Calculated properties

DD-r2SCAN predicts that As incorporated on the Si sublattice neighboring an O interstitial in alpha-quartz SiO2 (P3_221) (in its lowest form at each charge) (remark: not checked against measurements) has a (0/+) thermodynamic transition level above the valence band edge of 3.63 eV, a ∂(ε(+1/0) − E_VBM)/∂P of 24 meV/GPa and a d[EC − ε(+1/0)]/dP of 105 meV/GPa.
optB88-vdW//r2SCAN+rVV10 gives MoO2Cl2 adsorbed on hydroxylated wurtzite ZnO(0001) (5.6 bridging OH/nm²) (1.08 nm² cell) (remark: not checked against measurements; includes a rearrangement of the surface; the polar slab has an unscreened field) an adsorption energy for molecular (undissociated) adsorption, negative if favorable of -3.34 eV.
harmonic transition-state theory on r2SCAN+rVV10//rev-vdW-DF2 predicts that surface decomposition of SiCl2CH3* to SiClCH3* + Cl* on the Si termination of tetragonal-phase MoSi2(112) (remark: the same calculation in rev-vdW-DF2 missed its lab check on barriers; no saddle, as the path falls straight to the products) has a log10 kf(200 °C) in s⁻¹ of 7.8, a log10 kf(300 °C) in s⁻¹ of 8.6, a log10 kf(400 °C) in s⁻¹ of 9.1 and a log10 of the reverse rate coefficient in s⁻¹ per surface site at 300 °C, for unit coverages of the reacting species of 5.7.
DFT-r2SCAN gives H at the coincidence interface of Ir(111) with bcc Ta(110) (one solute atom per 0.77 nm², matched at 6:5 surface cells, rotated by 19.5°, Ta strained by 0.8% and -1.3%) (remark: this method missed its lab check; an idealized interface, with no sites tried inside the Ta; the conductor would break within itself first) a ΔW_sep per solute atom (Rice-Wang), solute on the Ta fracture surface, negative for embrittlement of -0.81 eV and a segregation-induced change in ideal work of fracture per unit area, solute ending up on the Ta fracture surface of -0.17 J m⁻².
r2SCAN+rVV10 predicts that one HCl molecule in organosilicate glass (SiCOH) with 25% of the bridging O atoms replaced by CH2 (Si32C16O48H32 supercell) (remark: not checked against measurements; the glass is a bond-switching model; in some cells the top is approximate, as no saddle converged, or what the saddle joins is unconfirmed, or the barrier is only a lower bound for its path, or a lower path may be missing) has a gas permeation barrier, taken as the maximum insertion energy along the easiest path through the glass with respect to the free gas (median of 5 supercells) of 0.63 eV, a permeation barrier height ΔE‡ + ΔZPE (highest point of the easiest path through the glass minus the free gas, median of 5 cells) of 0.69 eV, an activation energy for diffusion, from the most stable site to the top of the easiest path through the glass (median of 5 cells) of 1.10 eV and an activation energy for diffusion with ZPE correction (peak of the most favourable route through the glass, measured from the lowest-energy site, median across 5 cells) of 1.11 eV.
rev-vdW-DF2 gives adsorbed Hf(NH2)(HI)I2 on Hf/N-terminated HfN(100) (remark: the program warned about an electronic state) a shortest interfacial Hf–N bond, adsorbate Hf to surface N of 2.13 Å, a minimum Hf(ads)-Hf(surf) bond distance of 3.07 Å, a shortest interfacial I–Hf bond, adsorbate I to surface Hf of 2.98 Å, a shortest interfacial N–Hf bond, adsorbate N to surface Hf of 2.26 Å, a maximum Hf–I bond distance in the adsorbate of 2.96 Å and an internal I-H bond length of the adsorbate of 1.91 Å.
r2SCAN+rVV10+SOC gives As_N in free-standing monolayer h-BN (remark: such values missed their lab check) a (-/0) thermodynamic transition level above the valence band edge of 5.21 eV and a position of the 0/-1 defect transition level relative to E_vac of -0.83 eV.
r2SCAN+rVV10 predicts that a surface Al atom (bonded to 3 O, and to C and Al of the adsorbate; 0.4 Å above the adsorbate-free surface's top heavy atom) beside intact adsorbed AlEt3 on pristine α-Al2O3(0001) (coverage 0.73 per nm²) (remark: at best metastable, as a reacted form is lower) has a length of the shortest aluminum–oxygen bond of 1.72 Å, a longest Al–O bond length of 1.75 Å, an aluminum–carbon bond distance to the adsorbate of 2.04 Å and a surface–adsorbate Al–Al bond distance of 2.81 Å.
scalar-relativistic r2SCAN predicts that an isolated pair of neutral Li and Ta atoms (lowest electronic state found, spin-unrestricted) has a ⟨S^2⟩ at 0.4 Å separation of 2.29, a ⟨S^2⟩ at 0.45 Å separation of 0.00, a ⟨S^2⟩ at 0.5 Å separation of 0.00, a ⟨S^2⟩ at 0.6 Å separation of 0.00, a ⟨S^2⟩ at 0.7 Å separation of 0.00 and a ⟨S^2⟩ at 0.8 Å separation of 0.00.
ωB97X-D3(BJ) predicts that gaseous TeI4⁻ (doublet, anion of: tellurium tetraiodide) has a shortest distance from the central tellurium atom to a ligand iodine atom of 2.809 Å, a maximum Te–I distance (central atom to ligand) of 2.820 Å, a θ_min(I–Te–I) of 88 degrees and a maximum I-Te-I angle of 163 degrees.
PBE0-D3(BJ)//ωB97X-D3(BJ) gives the gas-phase dissociative ionization e⁻ + BMe2(CH2tBu) → BMe2⁺ + CH2tBu + 2 e⁻ (remark: not checked against measurements) a thermochemical onset at 0 K of 10.16 eV.
DFT-HSE06 predicts that W incorporated on the Al sublattice in monoclinic ordered In0.125Al0.875N (Cm) (an ordered alloy, on the 4b site with 4 N neighbours at a mean 1.90 Å, with the pure elements as reservoirs) (remark: a hybrid suits this metal reservoir poorly; not checked against measurements) has a midgap formation energy of 4.69 eV, a favored charge state for the Fermi level at the gap center of 1 e, a charge-state +3 formation energy (EF at the VB maximum) of -1.37 eV, a charge-state +2 formation energy (EF at the VB maximum) of 0.20 eV, a charge-state +1 formation energy (EF at the VB maximum) of 2.41 eV and a charge-state 0 formation energy (EF at the VB maximum) of 6.05 eV.
r2SCAN + Kubo-Greenwood on PBEsol geometries predicts that randomly placed interstitial C atoms in NiSi (Pnma) (6.2 per 100 lattice sites, begun on the site that a learned potential chose, atoms at rest, averaged over directions) (remark: not checked against measurements; the interstitials may not be on their most stable site; another site could change it twofold or more; many defects may have changed form on relaxing; a cell changed shape, which a film might not allow) has a ρ_res of 141 μΩ cm and a concentration-normalised residual resistivity of the defects of 23 μΩ cm per % of sites.
transition-state theory on CCSD(T)//ωB97M-V predicts that the gas-phase reaction Ca(OiPr)2 → CaH(OiPr) + Me2CO (remark: not checked against measurements; the saddle lies below the separated products) has a log10(k∞/s⁻¹) at 200 °C of -4.7, a log10(k∞/s⁻¹) at 300 °C of -0.5 and a log10(k∞/s⁻¹) at 400 °C of 2.5.
ωB97M-V/SMD//B3LYP-D4 with no outer waters predicts that aqueous [Ru(C7H4O3)(H2O)4]⁺ (octahedral, doublet, ligand bound by 1 carboxyl O and 1 phenolic O; ligand, in any protonation state: salicylate) has a Wiberg bond order from Ru to the ligand's phenolic O of 0.66, a Wiberg bond index between Ru and the carboxyl O of the ligand of 0.49, a minimum Ru–water Wiberg bond order of 0.28 and a maximum Ru–OH₂ Wiberg bond index of 0.34.
a mean-field microkinetic model on rev-vdW-DF2 (worse than guessing on published processes) predicts that thermal ALD of CuAl2 on Al-terminated θ-CuAl2(001) from [CuCl]3, then AlCl3, then H2 (doses: 10 Pa for 2 s then 100 Pa for 10 s then 100 Pa for 10 s, with 5 s purges) (remark: this model missed its lab check; growth from the precursor alone may be false; saturation is unsure, as dense layers rebuild the surface; no growth of CuAl2; that may be false, as this functional puts deposition too far uphill) has a net Al atom uptake per ALD cycle at 100 °C of 0.00 atoms/nm², a net Cu atom uptake per ALD cycle at 100 °C of 0.00 atoms/nm², a net Al atom uptake per ALD cycle at 200 °C of 0.00 atoms/nm² and a net Cu atom uptake per ALD cycle at 200 °C of 0.028 atoms/nm².
DFT-r2SCAN predicts that O interstitial in amorphous In-Ga-Zn-O (In:Ga:Zn = 3:1:2) (charge -2, as an oxide ion, with O bonded to Ga at 1.83 Å, Zn at 1.93 Å, In at 2.10 Å) (remark: a learned potential made the glass) has a highest harmonic vibrational frequency of the defect atoms (host fixed) of 638 cm^-1 and an atoms-in-molecules (AIM) charge on that oxygen atom of -1.30 e.
r2SCAN ΔSCF on r2SCAN+rVV10 geometries gives an N atom (bonded to 2 C and Si, and to Ti of the surface) of intact adsorbed SiMe2(NMe2)2 on clean C54 TiSi2(001) surface (coverage 0.64 per nm²) (remark: not checked against measurements; the thin slab distorts; the surface is metastable, as it has a lower form; the hole is probably overscreened in this small cell) a vacuum-referenced N 1s binding-energy shift (work function of the adsorbate-free surface added) vs. gas-phase SiMe2(NMe2)2 (N bonded to 2 C and Si) of 0.07 eV and a final-state (screening) part of the N 1s shift (relative to N bonded to 2 C and Si in gaseous SiMe2(NMe2)2, after adding the adsorbate-free surface's work function) of -2.08 eV.
RPBE predicts that CaZn5 (P6/mmm) (remark: not checked against measurements) has a (ρ₀λ)_a, constant mean free path of 12.8 ×10⁻¹⁶ Ω m², a c-axis ρ₀λ figure of merit in the constant-mean-free-path approximation of 10.9 ×10⁻¹⁶ Ω m² and a ρλ averaged over directions at constant λ of 12.1 ×10⁻¹⁶ Ω m².
r2SCAN + Boltzmann transport gives C-adsorbed PdSi(010) surface in the MnP structure, 1 C atom per cell (137 Å² surface cell) (remark: this method missed its lab check on pure metals) a diffusivity of surface scattering, 1 - p (0 if perfectly specular) of 0.774, a surface-scattering contribution to the resistivity–thickness product per surface, thick-film limit, averaged over current directions of 17.79 μΩ cm nm, an excess resistivity × film thickness per surface, thick-film limit, for current flow along [100] of 14.88 μΩ cm nm, an excess resistivity × film thickness per surface, thick-film limit, for current flow along [001] of 20.70 μΩ cm nm, a diffuse-scattering cross-section of a single defect of 44.6 Å² and an increase in ρt over the clean surface, normalized to 1 defect per nm² of 10.26 μΩ cm nm.
rev-vdW-DF2 predicts that HexSH adsorbed on bare W(110) (coverage 0.88 per nm², intact) (remark: at best metastable, as a reacted form is lower in r2SCAN+rVV10) has a closest bonding distance of adsorbate S to surface W of 2.44 Å.
harmonic transition-state theory on RPBE//rev-vdW-DF2 predicts that Mo(NH)F5* → Mo(HF)NF4* on the Mo/N-terminated β-Mo2N(001) surface (remark: a lower path, on which other bonds change too, may exist) has a log10 kf(200 °C) in s⁻¹ of 0.8, a log10 kf(300 °C) in s⁻¹ of 2.9, a log10 kf(400 °C) in s⁻¹ of 4.4 and a common logarithm of the rate constant of the back reaction in s⁻¹ at 300 °C of 13.0.
scalar-relativistic r2SCAN predicts that a pair of neutral S and Bi atoms in vacuum (lowest electronic state found) has an energy of the second-lowest electron configuration found relative to the lowest at r = 0.3 Å of 0.41 eV, an energy of the second-lowest electron configuration found relative to the lowest at r = 0.35 Å of 0.94 eV, an energy of the second-lowest electron configuration found relative to the lowest at r = 0.4 Å of 0.64 eV, an energy of the second-lowest electron configuration found relative to the lowest at r = 0.45 Å of 0.33 eV, an energy of the second-lowest electron configuration found relative to the lowest at r = 0.5 Å of 0.82 eV and an energy of the second-lowest electron configuration found relative to the lowest at r = 0.6 Å of 0.11 eV.
DFT-HSE06 predicts that an interstitial N atom neighboring an interstitial N atom in monoclinic HfO2 (charge +1, spin 1/2, about C1 symmetry, nucleus: Hf with 7 O at 2.08 to 2.30 Å and 1 N at 2.39 Å, 3.27 Å from the atom with the most spin) (remark: this charge is never the stable one; the isotropic part lacks core polarization) has a hafnium-177 hyperfine interaction tensor eigenvalue closest to zero of -3.23 MHz, a principal component of A(¹⁷⁷Hf) with the second-largest magnitude of -7.44 MHz and a ¹⁷⁷Hf HFC principal value Aii (greatest in magnitude) of -7.71 MHz.
DFT-r2SCAN predicts that a Ga atom (bonded to 5 O; 3.70 Å from the defect) at interstitial H (charge -1; as a hydroxyl; nearest metals Zn at 2.4 Å, Zn at 2.5 Å, Zn at 2.6 Å, Zn at 2.8 Å and Ga at 2.8 Å) in non-crystalline Ga-Zn oxide of metal composition Ga:Zn = 2:1 (remark: such values missed their lab check; a learned potential made the glass; metals trap two of the electrons, and in HSE06 such forms are almost never as stable as charge +1; includes a lasting rearrangement of the glass) has a ⁷¹Ga QCC (C_Q) of -11.6 MHz and a quadrupolar asymmetry of 0.64.
LAK with a full core hole on r2SCAN geometries predicts that an O atom (of a hydroxyl; neighbours Zn at 2.09 Å (which has 4 O), In at 2.32 Å (6 O), In at 2.39 Å (5 O); H at 0.968 Å; 0.97 Å from the defect) at interstitial H (charge +1; as a hydroxyl; nearest metals Zn at 2.6 Å, In at 2.7 Å, In at 2.7 Å, In at 2.9 Å and Zn at 2.9 Å) in non-crystalline In–Ga–Zn oxide with [In]:[Ga]:[Zn] = 5:1:6 (1 eV broadening, energy scale calibrated to ZnO's measured peak) (remark: such values missed their lab check; a learned potential made the glass) has an onset energy of the oxygen K-edge NEXAFS spectrum at the 0.25 Mb level of 532.49 eV, an O K-edge XAS centroid (528–548 eV) of 538.90 eV, an oxygen K-edge absorption peak energy (1st of 3 peaks) of 534.5 eV, an O K-edge absorption peak energy (2nd of 3 peaks) of 538.5 eV and an O K-edge absorption peak energy (3rd of 3 peaks) of 541.0 eV.
scalar-relativistic CCSD(T) gives a pair of neutral Fe and Cd atoms in vacuum (lowest electronic state found, relative to the separate atoms) (remark: not checked against measurements) a two-body interaction energy at 0.3 Å separation of 7988.8 eV, a two-body interaction energy at 0.35 Å separation of 5373.9 eV, a two-body interaction energy at 0.4 Å separation of 3743.6 eV, a two-body interaction energy at 0.45 Å separation of 2697.4 eV, a two-body interaction energy at 0.6 Å separation of 1053.8 eV and a two-body interaction energy at 0.7 Å separation of 587.8 eV.
transition-state theory on rev-vdW-DF2//r2SCAN+rVV10 gives MoF6 adsorbed on a full inhibitor layer of butanethiol (bound by BuSH → C4H9S* + ½ H2; 5.6 per nm²) on clean (100)-oriented TiN surface (1.78 nm² cell, gas at 10 Pa) (remark: not checked against measurements; its electronic state is in doubt; the adsorbed precursor is ionized, so this holds only at about one per cell; the reference layer relaxed to a lower form; with estimated vibrations) a log10 of the equilibrium fractional coverage by the intact molecule at 400 °C, ignoring reactions of -6.7.
ωB97M-V//ωB97X-D3(BJ) predicts that the gas-phase abstraction Ni(tmeda)Cl2 + CH3 → Ni(tmeda)Cl + CH3Cl (tmeda: tetramethylethylenediamine) (remark: spin-contaminated) has an Eckart tunnelling factor κ at 100 °C for the highest TS of 1.3, an Eckart tunnelling factor κ at 200 °C for the highest TS of 1.2, an Eckart tunnelling factor κ at 300 °C for the highest TS of 1.1 and an Eckart tunnelling factor κ at 400 °C for the highest TS of 1.1.
r2SCAN+rVV10 gives the band of the skeletal bend at C bonded to four Si (mixed with the motion of the slab's own bonds; symmetric Si-C stretch of C bonded to four Si; one mode per cell) at the reacting site after the step SiH2Cl2(g) → SiHCl2* + H* (at the two atoms of one dimer (bare Si and bare C)) on adsorbate-free Si(001)-(2x1) (2.4 nm² cell) (remark: the product may have lower forms) an ω_harm of 580 cm^-1 and a harmonic freq. (deuterated, H → D) of 513 cm^-1.
HSE06 on r2SCAN geometries predicts that diamond (Fd-3m) with N on 1.56% of the C sites (2.8×10²¹ cm⁻³) (periodic array of neutral dopants, at the undoped r2SCAN lattice, site symmetry 3m, no spin-orbit coupling) (remark: not checked against measurements) has a calculated mean energy of the majority-spin N p level in the gap (above the valence band edge) of 2.41 eV, a calculated bottom of the majority-spin N p level in the gap (above the valence band edge) of 2.31 eV, a calculated top of the majority-spin N p level in the gap (above the valence band edge) of 2.54 eV, an electron occupancy of the spin-up (majority) N p level in the gap of 100 % and a share on N of the majority-spin N p level in the gap of 27 %.
DFT-r2SCAN predicts that tetragonal Al3 Os2 (I4/mmm) (r2SCAN structure) has a (ρ₀λ)_a, constant mean free path of 12.3 ×10⁻¹⁶ Ω m², a c-axis ρ₀λ figure of merit in the constant-mean-free-path approximation of 40.5 ×10⁻¹⁶ Ω m² and a product of bulk resistivity and electron mean free path ρ0λ (constant λ, conductivity averaged over directions) of 16.0 ×10⁻¹⁶ Ω m².